Simulation summary

At the transition-state theory on r2SCAN+rVV10 level, the reaction [C3H4F3S]* + MoO2Cl2 → Cl* + [C3H4F3S]MoO2Cl at a full inhibitor layer of CF3C2H4SH (bound by CF3C2H4SH + OH* → C3H4SF3* + H2O; 2.7 per nm²) on a-Al$_2$O$_3$ slab with 7.2 surface OH per nm² (1.11 nm² surface unit cell, gas-phase pressure of 10 Pa) (remark: not checked against measurements; no saddle was found; one patch of a glass that a learned potential made; the products lie above the transition state; the slab has a lower form; with estimated vibrations) shows a log10 of the net rate per site in s⁻¹ at 250 °C, ignoring competing reactions of 4.2, a log10 of the net rate per site in s⁻¹ at 400 °C, ignoring competing reactions of 4.2 and a log10 of the net rate per site in s⁻¹ at 550 °C, ignoring competing reactions of 4.1.
At the transition-state theory on rev-vdW-DF2//r2SCAN+rVV10 level, the reaction Mo(CO)6 → MoC6O6(NH2)* (in which the surface's Si-N bond parts, with what it took from the surface in brackets) at a full inhibitor layer of HCOOH (bound by HCOOH + NH2* → CHO2* + NH3; 4.3 per nm²) on amorphous Si$_3$N$_4$ with 4.3×10¹⁴ cm⁻² NH$_2$ and 4.3×10¹⁴ cm⁻² NH (1.16 nm² surface unit cell, gas-phase pressure of 10 Pa) (remark: not checked against measurements; its edge-sharing tetrahedra may be unusually reactive; one patch of a glass that a learned potential made; the slab has a lower form; with estimated vibrations) shows a log10 of the net rate per site in s⁻¹ at 150 °C, ignoring competing reactions of -14.1, a log10 of the net rate per site in s⁻¹ at 250 °C, ignoring competing reactions of -11.8 and a log10 of the net rate per site in s⁻¹ at 350 °C, ignoring competing reactions of -10.3.
According to transition-state theory on rev-vdW-DF2//r2SCAN+rVV10, the reaction Mo(CO)6 → Mo(CO)5* + CO on dried a-SiO$_2$ substrate with strained Si exposed at the surface and free OH at 1.4 groups/nm² (1.45 nm² surface unit cell, gas-phase pressure of 10 Pa) (remark: this method missed its lab check on sticking probabilities; one patch of a glass that a learned potential made; the slab has a lower form) has a log10 of the net rate per site in s⁻¹ at 150 °C, ignoring competing reactions of -10.1, a log10 of the net rate per site in s⁻¹ at 250 °C, ignoring competing reactions of -8.2, a log10 of the net rate per site in s⁻¹ at 350 °C, ignoring competing reactions of -6.8 and a log10 of the net rate per site in s⁻¹ at 450 °C, ignoring competing reactions of -5.8.
According to transition-state theory on rev-vdW-DF2//r2SCAN+rVV10, the reaction AlEt3 → AlEt2* + Et* (AlEt3 = triethylaluminium) at a full inhibitor layer of aniline (bound by aniline → C6H6N* + ½ H2; 2.0 per nm²) on bare W(110) (1.48 nm² cell, gas at 10 Pa) (remark: not checked against measurements; with estimated vibrations) has a log10 of the net rate per site in s⁻¹ at 150 °C, ignoring competing reactions of 4.4, a log10 of the net rate per site in s⁻¹ at 250 °C, ignoring competing reactions of 4.3 and a log10 of the net rate per site in s⁻¹ at 350 °C, ignoring competing reactions of 3.3.